First-principles data

Q: What does GGA-PBE give for ordered NbSe1.75Te0.25 in P3m1 (remark: doubtful)?
A: The density of states within about 0.4 eV of the Fermi level is 0.731 states/eV per atom.